{"formula": "CdBiAsO5", "sg": "P-1", "xc": "DFT (r2SCAN)", "volume [A^3/atom]": 14.6}
{"formula": "CuGaTeS", "sg": "Cc", "case": "biaxially strained by +2% in the (001) plane", "xc": "DFT (r2SCAN)", "volume [A^3/atom]": 23.0}
{"formula": "Ta4Ga3Al", "sg": "Pmm2", "case": "+1.5% uniaxial strain along [001]", "xc": "MACE-MPA-0 (machine-learned potential)", "volume [A^3/atom]": 16.4}
{"formula": "TlGa3Al3Sb7", "sg": "R3m", "xc": "vdW-DF2", "remark": "doubtful: it includes the strain energy of another functional's geometry", "ΔE_f [eV atom⁻¹]": -0.13}
{"formula": "ordered Ga0.8Al0.2As", "sg": "I-4", "case": "biaxially strained by +1.5% in the (001) plane", "xc": "DFT (r2SCAN)", "remark": "without LO-TO splitting", "maximum zone-center phonon frequency (no LO-TO splitting) [cm^-1]": 345}
{"formula": "Li2MgSn", "sg": "F-43m", "xc": "DFT (LDA)", "ΔE_f [eV atom⁻¹]": -0.42}
{"formula": "YInRu2O7", "sg": "Imma", "xc": "r2SCAN+rVV10", "remark": "not the ground state", "density of states N(E) averaged over approximately E_F ± 0.4 eV [states/eV per atom]": 0.238, "spin polarisation of the electronic states near the Fermi level [%]": -94.98, "largest atomic spin magnetic moment [μB]": 1.341}
{"formula": "RbLiRhF6", "sg": "P312", "xc": "DFT (r2SCAN)", "remark": "doubtful", "harmonic mean of the directional hole effective masses [m₀]": 7.441}
{"formula": "Y4Sb3Bi", "sg": "Cmmm", "xc": "DFT (r2SCAN)", "density of states N(E) averaged over approximately E_F ± 0.2 eV [states/eV per atom]": 0.108}
{"formula": "ordered KLi2Sb0.5As0.5", "sg": "Pmm2", "case": "biaxially strained by +2.25% in the (001) plane", "xc": "DFT (PBEsol)", "strong-absorption edge at α = 10 × 10⁴ cm⁻¹ [eV]": 2.082, "spectral reflectance at 589 nm [%]": 32.71, "real part of the complex refractive index at 589 nm": 3.596, "imaginary refractive index (589 nm)": 0.504, "real part of the complex refractive index at 193 nm": 0.740, "imaginary refractive index (193 nm)": 1.416}
{"formula": "PtZn7", "sg": "Fm-3m", "xc": "optB88-vdW", "density of states N(E) averaged over approximately E_F ± 0.2 eV [states/eV per atom]": 0.231}
{"formula": "TaNi6Cd", "sg": "P4/mmm", "case": "biaxially strained by -3% in the (001) plane", "xc": "DFT (PBEsol)", "spectral reflectance at 589 nm [%]": 62.22, "real part of the complex refractive index at 589 nm": 2.733, "imaginary refractive index (589 nm)": 3.873, "real part of the complex refractive index at 193 nm": 1.210, "imaginary refractive index (193 nm)": 1.992}
{"formula": "HfCr2In", "sg": "P4/mmm", "xc": "r2SCAN+SOC", "remark": "not the ground state; doubtful", "density of states N(E) averaged over approximately E_F ± 0.2 eV [states/eV per atom]": 0.527}
{"formula": "Cr2AsTe6", "sg": "P-31m", "xc": "SCAN+rVV10", "remark": "doubtful: it includes the strain energy of another functional's geometry", "ΔE_f [eV atom⁻¹]": -0.18}
{"formula": "GaMnIr2", "sg": "P4/mmm", "xc": "DFT (PBEsol)", "volume [A^3/atom]": 13.6}
{"formula": "Mg2CdZn4O7", "sg": "R3m", "case": "-1.5% uniaxial strain along [0001]", "xc": "DFT (r2SCAN)", "average transverse strain [%]": 0.454}
{"formula": "HfNbSe2Te2", "sg": "C2/m", "case": "biaxially strained by +0.5% in the (100) plane", "xc": "r2SCAN+rVV10", "unit-cell parameter a [Å]": 14.61, "b [Å]": 3.707, "c-axis lattice parameter [Å]": 6.488, "crystal density [g cm⁻³]": 7.143, "mean nearest-neighbour (NN) spacing [Å]": 2.698, "shortest Nb–neighbor distance in the first coordination shell [Å]": 2.635}
{"formula": "Dy2CuGa", "sg": "P4/mmm", "case": "-2.25% [001] uniaxial strain, lateral dimensions fixed", "xc": "HISS", "remark": "not the ground state", "net magnetization [μB per atom]": 2.59}
{"formula": "BaZnBiH", "sg": "P3m1", "case": "fixed SrZnBiH cell", "xc": "DFT (PBEsol)", "single-crystal elastic constant C33 [GPa]": 66.38, "single-crystal elastic constant C44 [GPa]": 44.24, "Voigt-Reuss-Hill Poisson ratio ν_VRH": 0.241, "longitudinal wave velocity of the polycrystalline aggregate [km/s]": 3.701, "transverse sound velocity v_t of the polycrystalline aggregate [km/s]": 2.162, "Debye temperature derived from elastic moduli [K]": 255.8}
{"formula": "In4GaPAs4", "sg": "Imm2", "xc": "DFT (PBEsol)", "bulk modulus K [GPa]": 60}
{"formula": "La2NiAlO6", "sg": "R-3", "case": "antiferromagnetic order between adjacent (10-10) planes", "xc": "hybrid DFT (HSE06)", "largest atomic spin magnetic moment [μB]": 0.912}
{"formula": "Zr2Ir3CuSi4", "sg": "P-4m2", "case": "+1% biaxial strain in the (001) plane", "xc": "DFT (PBEsol)", "density of states N(E) averaged over approximately E_F ± 0.2 eV [states/eV per atom]": 0.439, "E_strain [meV/atom]": 0.917, "half-trace of the in-plane stress tensor (compression negative) [GPa]": 1.047}
{"formula": "Co3Pt2Fe3", "sg": "R-3m", "xc": "MACE-MPA-0 (machine-learned potential)", "ΔE_f [eV atom⁻¹]": 0.00}
{"formula": "NbC2", "sg": "P6/mmm", "case": "fixed NbB2 cell", "xc": "DFT (LDA)", "density of states N(E) averaged over approximately E_F ± 0.2 eV [states/eV per atom]": 0.497, "⟨v_F⟩ [10⁵ m/s]": 7.737}
{"formula": "C14H24N2NiO15P4", "sg": "C2/c", "case": "at 1.5 GPa", "xc": "DFT (LDA)", "largest atomic spin magnetic moment [μB]": 1.517}
{"formula": "La5AgS8", "sg": "I-4", "case": "biaxially strained by -0.8% in the (100) plane", "xc": "DFT (r2SCAN)", "effective mass of electrons [m₀]": 0.79}
{"formula": "A15 Cr3Pt", "sg": "Pm-3n", "case": "under 2.5 GPa", "experiment": "Cr3Pt (A15, Pm-3n) at ambient pressure: a = 4.706 Å", "xc": "DFT (r2SCAN)", "unit-cell parameter a [Å]": 4.616, "crystal density [g cm⁻³]": 11.86, "mean nearest-neighbour (NN) spacing [Å]": 2.376, "shortest Cr–neighbor distance in the first coordination shell [Å]": 2.308, "longest Cr–neighbour distance in the first coordination sphere [Å]": 2.827, "relative volume change [%]": -0.862}
{"formula": "Ca4CdPb2", "sg": "R-3m", "xc": "DFT (PBEsol)", "crystal density [g cm⁻³]": 5.232, "mean nearest-neighbour (NN) spacing [Å]": 3.261, "unit-cell parameter a [Å]": 5.369, "c-axis lattice parameter [Å]": 26.21, "average Cd-site bond length (8 nearest neighbors) [Å]": 3.288}
{"formula": "USn", "sg": "R-3m", "case": "+2.4% uniaxial strain along [0001], other dimensions held", "xc": "DFT (PBEsol)", "remark": "doubtful", "⟨v_F⟩ [10⁵ m/s]": 2.347}
{"formula": "K2TlInSb2", "sg": "Cm", "xc": "DFT (LDA)", "ΔE_f [eV atom⁻¹]": -0.33}
{"formula": "Rb2Ag2HfTe4", "sg": "C2/m", "xc": "hybrid DFT (HSE06)", "theoretical smallest direct gap [eV]": 0.445}
{"formula": "TiMoAs2", "sg": "Pmc2_1", "case": "[001] axis strained uniaxially by -2%", "xc": "WC", "density of states N(E) averaged over approximately E_F ± 0.2 eV [states/eV per atom]": 0.440}